## AlCl2 adsorbed on the Al/Cu-terminated (001) surface of η2-CuAl, indexed with b < c < a
RPBE//rev-vdW-DF2 results
remark: the same calculation in rev-vdW-DF2 missed its lab check
formation energy w.r.t. Al(s) + HCl(g) + H2(g): -2.53 eV